Calculated properties

crystal	space group	case	theory	lowest zone-center optical phonon frequency (negative if imaginary) [cm^-1]
Cd3In	Pm-3m	+1.6% biaxial strain in the (001) plane	WC	57.88